DFT results

Ta5Si (space group Cmmm) was studied in DFT-r2SCAN, where its abs. cross section per particle volume (small sphere in water, 400–700 nm) equals 13 μm²/μm³ and its abs. cross section per particle volume (small sphere in water, 700–1350 nm) equals 3.8 μm²/μm³.

Ta2Pd6Pt (space group C2/m) was studied in DFT-r2SCAN, where its abs. cross section per particle volume (small sphere in water, 400–700 nm) equals 10 μm²/μm³ and its abs. cross section per particle volume (small sphere in water, 700–1350 nm) equals 4.0 μm²/μm³.

Within DFT-r2SCAN, AuPt6B3 (space group P1) is found to have an abs. cross section per particle volume (small sphere in water, 400–700 nm) of 15 μm²/μm³ and an abs. cross section per particle volume (small sphere in water, 700–1350 nm) of 5.0 μm²/μm³.

Ca2Y2Pt3 (space group R-3m) was studied in DFT-r2SCAN, where its abs. cross section per particle volume (small sphere in water, 400–700 nm) equals 29 μm²/μm³ and its abs. cross section per particle volume (small sphere in water, 700–1350 nm) equals 7.1 μm²/μm³.